Calculated properties

PtTiSe2Te2 in P-3m1, Bi substituting for Pt (BiPt), 1/4 substitution by MACE-MPA-0 (machine-learned potential) (remark: doubtful: it includes the strain energy of another functional's geometry) => substitutional energy 1.4 eV
mercury(II) sulfide(10-10) slab in P63mc, 7.4 Å thick by DFT-LDA => surface energy σ 0.4 J/m2